1. (10-11)-oriented rhombohedral Sr₂₁La₆O₂₆ surface (R3m): DFT (r2SCAN) surface energy σ 0.8 J/m^2
2. NaC4 (Immm): r2SCAN+rVV10 magnetization M 0.0 μB/atom
3. Mg3BiN (P63/mmc): r2SCAN+rVV10 bulk modulus 77 GPa
4. (11-1)-oriented monoclinic K₂HgZn₂GeTe₆ surface (C2/c): DFT (r2SCAN) surface energy σ 0.2 J/m^2
5. sulvanite-type Cu₃VTe₄ (P-43m), temperature: 300: r2SCAN+rVV10 r2SCAN BTE lattice thermal conductivity along c at 300 K 6.91 W m-1 K-1
6. tetragonal TmOBr (P4/nmm): r2SCAN+D4 volume 20 A^3/atom
7. cubic VCoGe (F-43m), temperature: 300: Boltzmann equation in PET-MAD, on a structure that the potential relaxed and DFT didn't coherence (tunnelling) conductivity normalised to total κ_L at 300 K (BTE, MLIP force constants) 0.34 %, fraction of the scattering of heat-carrying phonons arising from four-phonon (4ph) processes at 300 K in a Boltzmann transport calculation with a machine learning interatomic potential (MLIP) 3.3 %, MLIP-BTE mean free path Λ_50 at 50% thermal conductivity accumulation at 300 K 55.1 nm, lattice thermal conductivity κ_a at 300 K (Boltzmann transport, ML potential) 29.02 W m-1 K-1, b-axis lattice thermal conductivity at 300 K (machine-learned interatomic potential, phonon BTE) 29.02 W m-1 K-1, lattice contribution to the c-axis thermal conductivity at 300 K from Boltzmann transport theory with a machine learning potential (MLP) 29.02 W m-1 K-1
8. BaAgScTe3 (Pnma): hybrid DFT (HSE06) calculated minimum direct energy gap 1.10 eV
9. monoclinic Nb₂S₃I₄ (C2): r2SCAN+D4 bulk modulus 10 GPa
10. rhombohedral Cs₄ZnSb₂ (R-3m): r2SCAN+rVV10 bulk modulus 12 GPa
11. rhombohedral ordered Ga₁.₅Al₀.₅O₃ (R3): DFT (r2SCAN) calculated density 5.88 g cm⁻³, decomposition energy (negative if stable) 18 meV atom⁻¹, cohesive energy of the solid 5.26 eV/atom
12. monoclinic Ba₁₂Hf₆Zr₅TiO₃₆ (C2/m): DFT (r2SCAN) static dielectric constant 62
13. orthorhombic CsDySb₂Te₅ (Pnma): r2SCAN+rVV10 formation energy -0.8 eV/atom
14. orthorhombic ScWB₄ (Pbam): DFT (r2SCAN) bulk modulus 239 GPa
15. monoclinic HNO₃ (Cm): hybrid DFT (HSE06) calculated VBM–CBM gap 5.8 eV
16. tetragonal Ba₃RuH₆O (P4/mbm): hybrid DFT (HSE06) calculated VBM–CBM gap 3.4 eV